Relaxed structures from a DFT study of an O vacancy near the interface of HfO2 on GaN(0001)

They can include metastable forms and reference structures, such as a clean host or a free molecule. Learned potentials proposed many of the starting structures, and made any amorphous part.

A periodic cell (Ga75H4Hf36N75O72, net moment 2 μB), relaxed in r2SCAN:
262
Lattice="11.4785 0 0 -0.4415 11.47 0 0.3635 -0.1144 23.3649" pbc="T T T"
N 6.722 0.4 0.085
N 8.971 2.586 0.06
N 5.807 3.324 0.08
N 10.977 4.715 0.147
N 4.918 6.342 0.104
N 1.847 7.04 0.106
N 10.243 7.871 0.092
N 0.993 10.242 0.103
N 0.567 1.576 0.166
N 2.638 3.897 0.175
N 7.001 8.617 0.206
N 4.177 9.322 0.214
N 8.025 5.618 0.262
N 9.33 10.91 0.324
N 3.685 0.931 0.392
Ga 4.411 4.528 0.735
Ga 1.305 5.246 0.695
Ga 0.565 8.412 0.694
Ga 8.81 9.068 0.734
Ga 8.486 0.833 0.773
Ga 10.747 2.904 0.82
Ga 7.565 3.764 0.775
Ga 9.849 6.1 0.828
Ga 5.845 10.061 0.844
Ga 2.803 10.558 0.77
Ga 5.402 1.592 0.897
Ga 2.259 2.151 0.913
Ga 6.639 6.84 0.942
Ga 3.56 7.573 0.867
Ga -0.341 11.374 0.988
N 8.475 0.748 2.747
N 4.465 4.551 2.729
N 1.371 5.298 2.717
N 0.518 8.374 2.699
N 8.886 9.121 2.728
N 5.387 1.518 2.824
N 2.271 2.223 2.848
N 10.687 2.985 2.786
N 7.588 3.797 2.75
N 9.786 6.089 2.779
N 6.676 6.837 2.848
N 3.589 7.595 2.803
N 5.832 9.957 2.801
N 2.733 10.639 2.764
N -0.37 11.396 2.883
Ga 6.723 0.252 3.434
Ga 3.615 0.951 3.418
Ga 8.912 2.519 3.41
Ga 5.811 3.315 3.403
Ga 2.7 4.041 3.381
Ga 11.108 4.79 3.39
Ga 8.031 5.57 3.428
Ga 4.897 6.314 3.427
Ga 1.804 7.076 3.377
Ga 10.232 7.88 3.382
Ga 7.135 8.646 3.414
Ga 4.062 9.391 3.401
Ga 0.986 10.117 3.426
Ga 9.312 10.898 3.413
Ga 0.508 1.729 3.471
N 6.71 0.221 5.378
N 3.608 0.97 5.369
N 0.5 1.744 5.41
N 8.906 2.512 5.375
N 5.813 3.294 5.358
N 2.71 4.048 5.354
N 11.099 4.803 5.365
N 8.019 5.577 5.381
N 4.916 6.339 5.376
N 1.817 7.095 5.353
N 10.221 7.872 5.355
N 7.137 8.632 5.372
N 4.051 9.386 5.363
N 0.957 10.142 5.383
N 9.329 10.911 5.369
Ga 8.469 0.724 6.019
Ga 5.378 1.495 5.973
Ga 2.281 2.255 5.981
Ga 10.665 3.031 6.031
Ga 7.581 3.79 5.999
Ga 4.477 4.556 5.988
Ga 1.383 5.316 6.001
Ga 9.788 6.09 6.007
Ga 6.683 6.854 6.009
Ga 3.583 7.61 5.997
Ga 0.5 8.363 6.016
Ga 8.896 9.134 6.025
Ga 5.812 9.903 6.003
Ga 2.726 10.655 6
Ga 11.098 11.419 6.002
N 5.386 1.482 7.915
N 2.28 2.258 7.931
N 4.487 4.56 7.936
N 2.717 10.663 7.95
N 11.537 -0.03 7.957
N 8.47 0.712 7.973
N 10.672 3.037 8.009
N 7.587 3.787 7.952
N 1.381 5.322 7.975
N 9.777 6.091 7.976
N 6.676 6.863 7.973
N 3.577 7.614 7.963
N 0.487 8.37 7.979
N 8.893 9.144 7.985
N 5.803 9.899 7.955
Ga 3.619 0.989 8.539
Ga 5.806 3.263 8.534
Ga 2.726 4.038 8.549
Ga 6.692 0.204 8.587
Ga 0.533 1.739 8.597
Ga 8.893 2.494 8.586
Ga 11.095 4.837 8.639
Ga 8.003 5.585 8.585
Ga 4.904 6.344 8.597
Ga 1.818 7.109 8.611
Ga 10.196 7.87 8.65
Ga 7.127 8.65 8.639
Ga 4.044 9.396 8.598
Ga 0.94 10.169 8.57
Ga 9.354 10.915 8.646
N 6.697 0.194 10.534
N 3.64 1 10.466
N 5.809 3.247 10.462
N 2.757 4.031 10.49
N 7.974 5.581 10.537
N 0.931 10.188 10.508
N 0.561 1.754 10.575
N 8.889 2.476 10.56
N 4.874 6.348 10.568
N 1.793 7.111 10.6
N 10.181 7.872 10.613
N 7.114 8.671 10.594
N 4.026 9.407 10.556
N 9.375 10.925 10.613
N 11.099 4.851 10.656
Ga 2.365 2.259 11.13
Ga 10.671 3.022 11.075
Ga 7.543 3.777 11.052
Ga 4.521 4.52 11.122
Ga 1.462 5.274 11.145
Ga 6.663 6.888 11.149
Ga 0.462 8.442 11.132
Ga 2.703 10.709 11.087
Ga 8.439 0.662 11.17
Ga 5.394 1.484 11.161
Ga 3.56 7.649 11.201
Ga 11.575 -0.029 11.265
Ga 9.695 6.112 11.303
Ga 5.767 9.933 11.271
Ga 8.874 9.151 11.357
O 10.592 2.804 12.93
O 7.499 3.673 12.921
O 4.792 4.219 12.949
H 8.848 9.241 12.907
O 2.489 11.027 12.869
O 5.374 1.272 12.966
O 2.498 2.383 13.025
O 2.052 5.272 12.96
O 6.397 6.903 12.991
O 0.614 8.632 13.011
O 0.322 0.082 13.14
O 8.303 0.611 13.093
O 9.233 6.232 13.076
O 3.377 7.876 13.089
O 5.629 9.926 13.131
Hf 8.809 2.477 13.901
Hf 1.521 7.052 13.906
Hf 0.689 1.94 13.989
Hf 6.433 5.101 14.085
Hf 3.913 0.83 14.158
Hf 5.13 8.043 14.189
Hf 3.34 4.356 14.345
Hf 1.219 10.205 14.349
O 4.686 6.037 14.612
Hf 6.868 11.101 14.617
O 11.421 5.998 14.697
Hf 9.404 6.196 15.014
O 6.802 9.026 14.99
O 8.95 4.103 15.054
O 1.864 0.817 15.172
O 1.464 3.429 15.197
O 3.075 10.459 15.172
O 10.459 1.847 15.377
O 3.968 2.542 15.431
O 5.56 0.399 15.541
O 7.75 1.714 15.514
O 2.399 5.924 15.452
O 1.442 8.285 15.5
O 7.41 6.313 15.561
O 6.013 4.104 15.776
O 11.32 10.169 15.821
O 8.544 10.758 15.87
O 4.278 8.39 16.119
O 9.674 7.958 16.226
Hf 0.672 4.961 16.341
Hf 10.717 0.203 16.687
Hf 6.003 2.233 16.692
Hf 7.835 8.904 16.662
Hf 9.349 3.13 16.914
O 9.931 5.261 16.86
Hf 4.19 10.405 16.861
Hf 2.529 2.212 17.018
Hf 2.967 7.153 17.011
Hf -0.032 8.605 17.195
O 6.222 10.194 17.151
O 4.629 5.887 17.308
O 2.391 4.332 17.371
Hf 6.653 5.476 17.419
O 0.656 6.602 17.549
O 0.849 1.225 17.576
O 7.521 3.457 17.587
O 11.358 3.617 17.623
O 3.546 0.521 17.694
O 6.912 7.529 17.883
O 2.017 8.898 17.894
O 4.45 2.859 18.046
O 9.809 1.433 18.066
O 10.636 10.23 18.225
O 6.082 0.936 18.352
O 8.18 9.642 18.676
Hf 3.799 4.729 18.79
Hf 10.308 5.628 18.849
O 4.4 9.806 18.847
O 8.352 5.787 18.855
O 3.035 6.709 19.087
O 10.253 7.659 19.122
Hf 11.577 2.303 19.21
O 5.846 4.886 19.25
Hf 6.346 10.603 19.186
O 2.273 2.642 19.321
Hf 4.28 1.225 19.605
O 10.037 3.702 19.64
Hf 7.912 7.647 19.683
Hf 2.834 8.94 19.737
Hf 9.622 10.561 19.964
O 8.311 0.215 20.445
O 11.337 0.694 20.434
O 6.407 8.931 20.435
O 2.31 10.727 20.352
O 5.66 0.102 20.746
O 5.501 2.564 20.687
O 1.234 7.777 20.762
O 3.886 4.733 20.946
O 8.997 8.835 21.02
O 10.172 5.881 21.072
O 0.347 3.143 21.201
Hf 6.171 4.461 21.151
O 6.928 6.487 21.169
O 3.961 7.912 21.176
O 11.183 9.896 21.181
O 7.917 3.451 21.27
Hf 2.583 6.425 21.35
Hf 10.766 7.882 21.311
O 2.965 1.47 21.407
Hf 7.035 1.374 21.518
Hf 2.307 3.391 21.474
Hf 1.439 -0.028 21.652
Hf 9.999 3.931 21.681
Hf 5.779 8.014 22.064
H 8.271 5.749 22.639
H 4.003 0.921 22.738
H 9.793 10.794 22.677

A periodic cell (Ga75H4Hf36N75O72, charge -1, net moment 1 μB), relaxed in r2SCAN:
262
Lattice="11.4785 0 0 -0.4415 11.47 0 0.3635 -0.1144 23.3649" pbc="T T T"
N 6.751 0.415 0.105
N 9.011 2.592 0.104
N 5.827 3.366 0.08
N 2.618 3.995 0.071
N 11.028 4.729 0.133
N 10.263 7.869 0.107
N 1.006 10.251 0.12
N 0.601 1.605 0.182
N 4.919 6.423 0.186
N 1.862 7.031 0.19
N 7.015 8.65 0.223
N 8.036 5.646 0.291
N 4.187 9.36 0.259
N 9.357 10.928 0.334
N 3.701 0.979 0.384
Ga 4.431 4.585 0.666
Ga 0.566 8.432 0.711
Ga 8.833 9.082 0.725
Ga 8.514 0.847 0.794
Ga 10.776 2.921 0.826
Ga 7.595 3.784 0.761
Ga 1.297 5.256 0.805
Ga 9.865 6.098 0.822
Ga 2.812 10.6 0.772
Ga 5.43 1.627 0.874
Ga 2.278 2.203 0.894
Ga 3.584 7.63 0.938
Ga 5.864 10.089 0.861
Ga 6.665 6.877 0.964
Ga -0.311 11.399 0.987
N 4.47 4.577 2.705
N 0.527 8.395 2.718
N 8.901 9.138 2.732
N 8.492 0.763 2.765
N 5.402 1.542 2.812
N 2.293 2.265 2.829
N 10.704 3.01 2.799
N 7.603 3.816 2.753
N 1.383 5.315 2.768
N 9.805 6.098 2.783
N 5.847 9.979 2.821
N 2.743 10.671 2.772
N 6.694 6.861 2.871
N 3.594 7.628 2.859
N -0.355 11.422 2.888
Ga 6.734 0.278 3.437
Ga 3.632 0.982 3.407
Ga 8.925 2.539 3.41
Ga 5.82 3.341 3.385
Ga 2.731 4.064 3.401
Ga 11.11 4.803 3.42
Ga 8.045 5.585 3.431
Ga 4.912 6.331 3.428
Ga 1.81 7.106 3.408
Ga 10.239 7.894 3.386
Ga 7.151 8.67 3.426
Ga 4.076 9.428 3.419
Ga 0.997 10.142 3.432
Ga 9.33 10.914 3.417
Ga 0.528 1.753 3.466
N 5.82 3.312 5.349
N 6.717 0.241 5.381
N 3.615 0.99 5.361
N 0.512 1.76 5.407
N 8.915 2.526 5.379
N 2.721 4.065 5.364
N 11.105 4.817 5.385
N 8.029 5.591 5.387
N 4.925 6.352 5.38
N 1.821 7.109 5.373
N 10.226 7.883 5.361
N 7.146 8.649 5.383
N 4.06 9.408 5.377
N 0.964 10.157 5.388
N 9.339 10.924 5.374
Ga 8.477 0.738 6.019
Ga 5.385 1.514 5.97
Ga 2.29 2.269 5.984
Ga 10.672 3.041 6.039
Ga 7.588 3.803 5.998
Ga 4.49 4.571 5.993
Ga 1.39 5.328 6.014
Ga 9.792 6.104 6.02
Ga 6.692 6.868 6.012
Ga 3.593 7.626 5.999
Ga 0.502 8.378 6.024
Ga 8.905 9.148 6.032
Ga 5.822 9.922 6.009
Ga 2.732 10.675 6.002
Ga 11.106 11.436 6.003
N 5.387 1.493 7.911
N 2.282 2.266 7.928
N 4.492 4.568 7.936
N 2.718 10.672 7.948
N 11.538 -0.021 7.957
N 8.472 0.72 7.972
N 10.674 3.044 8.012
N 7.59 3.796 7.951
N 1.382 5.326 7.981
N 9.779 6.099 7.984
N 6.68 6.871 7.976
N 3.581 7.622 7.962
N 0.486 8.376 7.982
N 8.898 9.152 7.99
N 5.807 9.909 7.957
Ga 3.621 0.997 8.538
Ga 5.81 3.272 8.537
Ga 6.693 0.215 8.589
Ga 0.536 1.747 8.601
Ga 8.894 2.501 8.59
Ga 2.731 4.043 8.551
Ga 8.005 5.591 8.595
Ga 4.906 6.352 8.598
Ga 1.821 7.115 8.611
Ga 7.129 8.659 8.642
Ga 4.046 9.404 8.597
Ga 0.941 10.175 8.569
Ga 9.355 10.925 8.65
Ga 11.096 4.843 8.65
Ga 10.196 7.876 8.661
N 6.692 0.199 10.532
N 3.635 1 10.457
N 5.81 3.253 10.459
N 2.757 4.028 10.484
N 7.972 5.582 10.545
N 4.024 9.406 10.548
N 0.928 10.183 10.501
N 0.559 1.756 10.57
N 8.885 2.475 10.557
N 4.87 6.351 10.562
N 1.789 7.106 10.587
N 10.176 7.87 10.62
N 7.112 8.676 10.593
N 9.369 10.928 10.612
N 11.095 4.852 10.662
Ga 2.363 2.257 11.135
Ga 10.666 3.02 11.081
Ga 7.542 3.776 11.065
Ga 4.518 4.524 11.124
Ga 1.463 5.269 11.145
Ga 6.658 6.893 11.149
Ga 0.461 8.435 11.132
Ga 2.701 10.709 11.08
Ga 8.431 0.663 11.182
Ga 5.386 1.491 11.158
Ga 3.552 7.649 11.197
Ga 11.574 -0.031 11.258
Ga 9.689 6.112 11.328
Ga 5.762 9.938 11.271
Ga 8.871 9.154 11.36
O 10.58 2.789 12.923
O 7.506 3.666 12.928
O 4.793 4.219 12.94
O 2.05 5.247 12.949
H 8.843 9.241 12.909
O 2.487 11.007 12.856
O 5.339 1.288 12.954
O 2.491 2.369 13.017
O 6.389 6.907 12.981
O 0.601 8.592 13.002
O 0.319 0.059 13.118
O 8.273 0.597 13.099
O 9.223 6.219 13.101
O 3.347 7.864 13.07
O 5.612 9.931 13.123
Hf 8.804 2.444 13.921
Hf 1.494 7.002 13.912
Hf 0.67 1.912 13.993
Hf 6.432 5.106 14.072
Hf 3.896 0.818 14.159
Hf 5.09 8.031 14.178
Hf 1.219 10.171 14.335
Hf 3.343 4.319 14.354
O 4.68 6.042 14.595
Hf 6.845 11.056 14.632
O 11.411 5.956 14.712
Hf 9.405 6.146 15.049
O 6.775 8.977 14.961
O 1.867 0.776 15.133
O 8.961 4.074 15.071
O 1.475 3.401 15.177
O 3.076 10.423 15.151
O 10.433 1.761 15.319
O 3.945 2.527 15.443
O 2.391 5.863 15.448
O 5.548 0.394 15.512
O 1.449 8.249 15.477
O 7.754 1.713 15.553
O 7.404 6.294 15.585
O 5.994 4.086 15.725
O 11.288 10.111 15.768
O 8.503 10.673 15.832
O 4.281 8.368 16.106
O 9.648 7.899 16.254
Hf 0.666 4.894 16.372
Hf 10.654 0.124 16.647
Hf 7.781 8.812 16.646
Hf 5.943 2.229 16.681
Hf 9.295 3.08 16.929
O 9.96 5.199 16.904
Hf 4.171 10.406 16.855
Hf 2.444 2.159 17.038
Hf 2.988 7.118 16.983
O 6.207 10.182 17.106
Hf -0.02 8.573 17.18
O 4.568 5.793 17.267
O 11.373 3.386 17.435
Hf 6.546 5.448 17.418
O 0.804 1.04 17.493
O 2.321 4.308 17.464
O 3.6 0.563 17.642
O 7.465 3.488 17.601
O 0.651 6.568 17.551
O 2.002 8.906 17.838
O 6.828 7.491 17.885
O 9.74 1.362 18.026
O 4.451 2.938 18.053
O 10.59 10.164 18.18
O 6.122 0.952 18.303
O 8.136 9.574 18.657
O 4.401 9.806 18.826
Hf 3.68 4.754 18.939
Hf 10.296 5.683 18.858
O 8.347 5.812 18.891
O 3.16 6.835 19.039
Hf 11.534 2.18 19.13
O 10.341 7.694 19.143
O 2.125 2.383 19.193
Hf 6.313 10.615 19.159
O 5.757 4.981 19.308
O 10.123 3.72 19.539
Hf 4.332 1.466 19.584
Hf 7.844 7.641 19.698
Hf 2.843 8.89 19.678
Hf 9.611 10.44 19.94
O 2.156 10.573 20.347
O 8.363 0.139 20.419
O 11.311 0.564 20.353
O 2.006 4.947 20.421
O 6.373 8.934 20.442
O 5.79 2.554 20.596
O 5.711 0.135 20.724
O 1.313 7.733 20.832
O 8.988 8.732 21.024
Hf 6.247 4.459 21.114
O 10.259 5.833 21.065
O 0.323 2.921 21.18
O 6.961 6.505 21.235
O 3.942 8.015 21.234
O 3.028 1.358 21.332
O 8.063 3.434 21.31
Hf 10.82 7.831 21.309
O 11.131 9.839 21.258
Hf 2.327 3.225 21.429
Hf 7.145 1.325 21.489
Hf 2.726 6.473 21.514
Hf 1.405 -0.089 21.599
Hf 10.079 3.876 21.622
Hf 5.784 8.023 22.082
H 4.022 0.928 22.725
H 8.298 5.751 22.661
H 9.811 10.817 22.685

A periodic cell (Ga75H4Hf36N75O72, charge -2), relaxed in r2SCAN:
262
Lattice="11.4785 0 0 -0.4415 11.47 0 0.3635 -0.1144 23.3649" pbc="T T T"
Ga 1.223 5.262 0.039
N 6.698 0.401 0.092
N 8.936 2.567 0.057
N 5.793 3.327 0.076
N 2.637 3.857 0.142
N 10.839 4.689 0.116
N 4.893 6.359 0.11
N 1.835 7.123 0.054
N 10.226 7.868 0.1
N 0.973 10.259 0.107
N 0.529 1.565 0.181
N 6.983 8.624 0.216
N 4.164 9.331 0.223
N 7.979 5.631 0.284
N 9.306 10.903 0.339
N 3.659 0.93 0.39
Ga 4.359 4.532 0.709
Ga 0.559 8.417 0.693
Ga 8.791 9.061 0.735
Ga 8.462 0.827 0.776
Ga 10.718 2.901 0.817
Ga 7.547 3.766 0.767
Ga 9.812 6.099 0.842
Ga 5.827 10.066 0.845
Ga 2.783 10.56 0.763
Ga 5.372 1.601 0.886
Ga 2.228 2.171 0.893
Ga 6.6 6.849 0.946
Ga 3.514 7.568 0.858
Ga -0.361 11.37 0.996
N 4.447 4.552 2.721
N 0.498 8.383 2.707
N 8.868 9.12 2.738
N 8.456 0.748 2.756
N 5.367 1.521 2.822
N 2.25 2.224 2.844
N 10.664 2.987 2.788
N 7.57 3.798 2.754
N 1.354 5.307 2.778
N 9.763 6.092 2.79
N 3.57 7.601 2.804
N 5.815 9.959 2.809
N 2.716 10.642 2.768
N 6.653 6.84 2.857
N -0.39 11.396 2.896
Ga 2.656 4.065 3.347
Ga 6.701 0.256 3.43
Ga 3.591 0.959 3.405
Ga 8.897 2.524 3.406
Ga 5.786 3.321 3.39
Ga 11.121 4.8 3.365
Ga 8.012 5.572 3.425
Ga 4.868 6.312 3.416
Ga 1.778 7.051 3.357
Ga 10.221 7.879 3.38
Ga 7.116 8.646 3.413
Ga 4.042 9.388 3.393
Ga 0.97 10.116 3.424
Ga 9.294 10.897 3.413
Ga 0.492 1.736 3.461
N 6.695 0.223 5.38
N 3.594 0.97 5.367
N 0.483 1.746 5.411
N 8.889 2.511 5.379
N 5.8 3.294 5.356
N 2.703 4.042 5.359
N 11.073 4.801 5.377
N 8.001 5.579 5.386
N 4.9 6.339 5.377
N 1.805 7.108 5.367
N 10.205 7.873 5.362
N 7.122 8.632 5.378
N 4.039 9.388 5.364
N 0.941 10.145 5.388
N 9.312 10.911 5.375
Ga 8.454 0.725 6.015
Ga 5.362 1.498 5.966
Ga 2.267 2.26 5.97
Ga 10.65 3.035 6.027
Ga 7.566 3.791 5.994
Ga 4.459 4.555 5.98
Ga 1.369 5.316 5.971
Ga 9.774 6.087 6.004
Ga 6.665 6.853 6.005
Ga 3.566 7.611 5.991
Ga 0.488 8.362 6.014
Ga 8.883 9.133 6.024
Ga 5.797 9.904 5.998
Ga 2.713 10.656 5.991
Ga 11.083 11.423 5.996
N 5.376 1.483 7.913
N 2.268 2.256 7.928
N 4.479 4.56 7.935
N 2.706 10.66 7.946
N 11.523 -0.031 7.957
N 8.458 0.712 7.974
N 10.659 3.035 8.013
N 7.576 3.787 7.953
N 1.37 5.321 7.969
N 9.765 6.091 7.981
N 6.666 6.862 7.976
N 3.57 7.614 7.966
N 0.473 8.37 7.984
N 8.882 9.144 7.99
N 5.793 9.9 7.955
Ga 3.607 0.987 8.528
Ga 5.796 3.266 8.532
Ga 2.715 4.038 8.538
Ga 6.682 0.204 8.586
Ga 0.521 1.738 8.592
Ga 8.882 2.494 8.586
Ga 11.088 4.837 8.634
Ga 7.994 5.582 8.588
Ga 4.893 6.342 8.595
Ga 1.808 7.105 8.602
Ga 7.115 8.65 8.636
Ga 4.033 9.395 8.594
Ga 0.929 10.168 8.565
Ga 9.342 10.916 8.647
Ga 10.185 7.868 8.652
N 6.691 0.193 10.534
N 3.631 0.995 10.453
N 5.804 3.249 10.461
N 2.752 4.026 10.482
N 7.97 5.576 10.543
N 0.922 10.186 10.502
N 0.551 1.752 10.57
N 8.88 2.473 10.559
N 4.868 6.346 10.566
N 1.788 7.108 10.594
N 10.173 7.868 10.617
N 7.105 8.671 10.592
N 4.021 9.407 10.552
N 9.364 10.925 10.616
N 11.095 4.849 10.659
Ga 5.383 1.484 11.149
Ga 2.358 2.254 11.121
Ga 10.662 3.019 11.074
Ga 7.537 3.772 11.066
Ga 4.513 4.518 11.129
Ga 1.462 5.27 11.145
Ga 6.657 6.885 11.146
Ga 0.457 8.438 11.129
Ga 2.695 10.707 11.083
Ga 8.43 0.662 11.185
Ga 3.555 7.648 11.198
Ga 11.569 -0.032 11.264
Ga 9.69 6.108 11.316
Ga 5.76 9.934 11.276
Ga 8.866 9.149 11.356
O 5.355 1.283 12.948
O 10.584 2.794 12.925
O 7.512 3.668 12.934
O 4.801 4.224 12.95
O 2.077 5.274 12.948
H 8.844 9.235 12.905
O 2.489 11.018 12.862
O 2.498 2.36 13.006
O 6.413 6.905 12.985
O 0.614 8.626 13.002
O 0.318 0.073 13.131
O 8.296 0.61 13.106
O 9.239 6.219 13.092
O 3.385 7.877 13.078
O 5.629 9.924 13.133
Hf 8.817 2.467 13.932
Hf 1.53 7.046 13.898
Hf 0.688 1.939 13.985
Hf 6.451 5.108 14.093
Hf 3.909 0.837 14.152
Hf 5.144 8.053 14.181
Hf 3.36 4.359 14.365
Hf 1.224 10.197 14.351
O 4.708 6.05 14.606
O 11.437 5.993 14.689
Hf 6.889 11.095 14.663
Hf 9.428 6.18 15.037
O 6.83 9.011 14.98
O 1.468 3.453 15.134
O 8.966 4.096 15.08
O 1.856 0.813 15.163
O 3.079 10.468 15.163
O 10.467 1.83 15.367
O 3.959 2.541 15.423
O 2.419 5.931 15.44
O 5.564 0.414 15.525
O 7.764 1.698 15.535
O 1.466 8.291 15.474
O 7.432 6.311 15.567
O 6.009 4.104 15.766
O 11.326 10.152 15.819
O 8.566 10.738 15.866
O 4.304 8.408 16.092
O 9.688 7.942 16.233
Hf 0.7 4.948 16.339
Hf 10.739 0.194 16.695
Hf 6.002 2.237 16.719
Hf 7.845 8.881 16.669
Hf 4.21 10.416 16.846
O 10.001 5.246 16.879
Hf 2.529 2.191 17.032
Hf 9.37 3.13 16.952
Hf 2.99 7.173 16.996
O 6.249 10.217 17.113
Hf -0.012 8.604 17.218
O 2.423 4.309 17.327
O 4.623 5.9 17.295
Hf 6.637 5.481 17.43
O 11.426 3.514 17.522
O 0.7 6.61 17.528
O 0.87 1.154 17.583
O 7.524 3.469 17.585
O 3.578 0.522 17.672
O 6.888 7.539 17.887
O 2.035 8.929 17.859
O 9.81 1.422 18.06
O 4.461 2.861 18.052
O 10.635 10.226 18.225
O 6.116 0.944 18.343
O 8.181 9.635 18.671
Hf 3.755 4.741 18.807
O 8.383 5.825 18.825
O 4.424 9.829 18.821
Hf 10.365 5.68 18.864
O 3.09 6.776 19.056
O 10.319 7.7 19.102
Hf 11.603 2.311 19.196
O 5.851 4.894 19.235
Hf 6.354 10.615 19.183
O 2.301 2.565 19.26
Hf 4.259 1.244 19.624
O 10.066 3.722 19.559
Hf 7.895 7.643 19.701
Hf 2.845 8.981 19.72
Hf 9.625 10.554 19.968
O 2.285 10.746 20.332
O 11.343 0.681 20.392
O 6.415 8.947 20.443
O 8.319 0.21 20.451
O 5.668 0.104 20.738
O 5.513 2.557 20.679
O 1.225 7.838 20.692
O 3.999 4.764 21
O 9.003 8.808 21.009
Hf 6.155 4.479 21.137
O 10.105 5.897 21.056
O 3.962 7.982 21.145
O 0.333 3.079 21.196
Hf 2.563 6.435 21.202
O 6.904 6.496 21.165
O 11.152 9.916 21.228
O 7.928 3.435 21.251
Hf 10.785 7.886 21.322
O 2.954 1.471 21.384
Hf 2.317 3.477 21.369
Hf 7.038 1.386 21.523
Hf 9.995 3.919 21.644
Hf 1.432 0.019 21.655
Hf 5.736 8.027 22.066
H 3.969 0.935 22.737
H 8.255 5.749 22.655
H 9.786 10.785 22.694
